Calculated properties

DFT (r2SCAN) predicts that Sc₄Pt₂AgAu (R3̄m) has a heat of formation of -0.95 eV per atom.
DFT (r2SCAN) gives BaGa₂ (Imma) a heat of formation of -0.54 eV per atom.
DFT (r2SCAN) gives Y₂Sc₄Ge₃O₂ (I4/mmm) a heat of formation of -1.83 eV per atom.
r2SCAN+rVV10 gives InAl₄Se₇ (Pmn2₁) a heat of formation of -0.86 eV per atom.
DFT (r2SCAN) gives copper bismuth oxide (I4cm) a heat of formation of -1.07 eV per atom.
DFT (r2SCAN) predicts that Sc₄Sb₃ (C2/m) has a heat of formation of -1.03 eV per atom.
r2SCAN+U predicts that MgFe3Cr2V(PO4)6 (P1) has a heat of formation of -2.33 eV per atom.
DFT (r2SCAN) predicts that MoFeNiRh (I4̄m2) has a heat of formation of -0.07 eV per atom.
DFT (r2SCAN) gives SrCaMgAl (F4̄3m) a heat of formation of -0.12 eV per atom.
DFT (r2SCAN) predicts that TaNbMo₆ (P4/mmm) has a heat of formation of -0.11 eV per atom.
DFT (r2SCAN) gives BaGaSn (P3m1) a heat of formation of -0.66 eV per atom.
DFT (r2SCAN) gives SrCaCuO₃ (Imm2) a heat of formation of -2.35 eV per atom.